CaWO3 in R-3c; MS-PBEl; calculated band gap: 0.00 eV
RbAlPH in P6_3mc; mBEEF; volume: 22.1 Å³ per atom
Ca2SnTe2Se in C2/m; LDA (remark: doubtful: it includes the strain energy of another functional's geometry); energy of mixing from Ca2SnTe3 and Ca2SnSe3 in the P-3m1 structure: 32.13 meV/atom
B3AlNSb3 in R3m; HSEsol; volume: 16.6 Å³ per atom